Calculations on WCrTe4 (P-6m2) (-2.4% biaxial strain in the (0001) plane) with rev-vdW-DF2 (remark: doubtful: the cells may be in different spin or electronic states, so their differences needn't come from the stated change) yield a net magnetization of 0.00 μB per atom.
With MACE-MPA-0 (machine-learned potential), we obtain for HfVN2 (No. 59) a lowest optical phonon frequency at Γ (imaginary shown as negative) of 83.59 cm-1.
With PET-OMat-S (machine-learned potential), we obtain for Sc2YAlN4 (No. 8) a lowest optical phonon frequency at Γ (imaginary shown as negative) of 166.7 cm-1.
With LDA, we obtain for ZnSc2PbO6 (No. 187) (remark: doubtful) a DOS near EF (about ±0.2 eV) of 0.115 states/eV per atom.
Calculations on Ni2HgSn (P6mm) with PET-OMat-S (machine-learned potential) yield a lowest optical phonon frequency at Γ (imaginary shown as negative) of 39.84 cm-1.
Calculations on HfPtS2Se2 (No. 10) with PBE+D3(BJ) yield a D_calc of 7.679 g/cm^3, a mean NN distance of 2.490 angstrom, a unit-cell parameter a of 5.892 angstrom, a lattice constant b of 3.666 angstrom, a c of 5.990 angstrom and a β (conventional cell) of 95.46 deg.
With HSE06@PBE, we obtain for CdHgS2 (R3m) (+0.5% uniaxial strain along [11-20]) a calculated minimum direct band gap of 0.963 eV.
Calculations on Sc4Al3N7 (No. 8) with PBEsol yield an average volume per atom of 10.1 Å³/atom.
With r2SCAN, we obtain for Cs2OsBr6 (No. 225) a net magnetization of 0.22 μB per atom.
Calculations on tetragonal WSi2 (No. 139) (biaxially strained by -1.5% in the (001) plane) with LDA yield a DOS near EF (about ±0.2 eV) of 0.094 states/eV per atom.
Calculations on ordered CdS0.6Se0.4 (No. 160) (biaxially strained by -1% in the (0001) plane) with PET-OMAD-S+D3(BJ) (machine-learned potential) (remark: without LO-TO splitting) yield a top zone-centre optical mode of 306 cm-1.
With PBE, we obtain for ordered Hf0.5Zr0.5CO4 (No. 119) (external pressure of 3 GPa) (remark: doubtful: the k-points may have missed a band edge, or a crossing of bands) a hole effective mass (harmonic mean over directions) of 2.117 m_e.
With PBE, we obtain for ordered ZnSn0.25Ge0.25Si0.5N2 (No. 1) (-3% strain along [100], no Poisson relaxation) an effective mass of electrons of 0.23 m_e.
With PET-OMAD-S (machine-learned potential), we obtain for AgAuI2 (P3m1) a bulk elastic modulus of 40 GPa.
With r2SCAN, we obtain for Fe3CoNi8 (No. 10) (+0.75% axial strain in the [001] direction) a net magnetization of 1.40 μB per atom.
With PBE, we obtain for Mn2Ni3Au3 (No. 115) a maximum local spin moment of 4.083 μ_B.